Simulation summary

La3Cs3Si2Br4 (space group Cc) by PET-OMat-S+D3(BJ) (machine-learned potential) → shear modulus (Hill average) 7.23 GPa, Young's modulus (Hill average) 19.25 GPa
Ni2YB2C (space group I4/mmm), -1% biaxial strain in the (001) plane by PET-OMat-S (machine-learned potential) → energy relative to the unstrained cell 1.961 meV/atom, mean in-plane stress, positive in tension -2.880 GPa
Pb4C3Ge (space group P3m1) by LDA (remark: doubtful: it includes the strain energy of another functional's geometry) → energy of formation 1.3 eV per atom
WMoN2 (space group Pmm2), +1.5% uniaxial strain along [010] by r2SCAN+rVV10 → volume 10 Å³ per atom
AgInAsCl (space group I212121) by PBE → lattice constant a 6.275 Å, lattice constant b 6.712 Å, lattice constant c 11.32 Å, density 4.640 g/cm³, mean distance to the nearest neighbour 2.594 Å, shortest distance from Ag to its first shell of neighbours 2.538 Å
Y2Sc2InN5 (space group I4/mmm), +1% biaxial strain in the (001) plane by PBE → lattice constant a 3.380 Å, lattice constant c 23.49 Å, density 5.601 g/cm³, mean distance to the nearest neighbour 2.277 Å, shortest distance from In to its first shell of neighbours 2.390 Å, longest distance from In to its first shell of neighbours 2.493 Å
tetrataenite (FeNi), at 1.5 GPa by PBEsol → density of states within about 0.2 eV of the Fermi level 0.626 states/eV per atom, mean Fermi velocity 4.499 10⁵ m/s, spin polarisation near the Fermi level -27.99 %, largest spin moment on one atom 2.500 μB [measured: Fe0.5Ni0.5 (alloy, Fm-3m) at ambient pressure: ordered moment = 2.6 μB (for Fe, neutron diffraction and magnetometry)]
TiMg2GeO6 (space group R3) by PBE → volume 10 Å³ per atom
Ca2Bi2Se5 (space group P-3m1), on the lattice of Pb2Bi2Se5 by LDA (VWN) → hole mass (harmonic mean over directions) 0.628 m_e
AgCuPd2 (space group C2/m) by PBE → mean distance from the Cu site to its 12 nearest neighbours 2.761 Å
PtPdSi (space group F-43m), +1.5% uniaxial strain along [001] by PBE (remark: without LO-TO splitting) → top optical phonon 319 cm⁻¹
NiCoHfSi2 (space group Cmme) by AM05 → calculated band gap 0.0 eV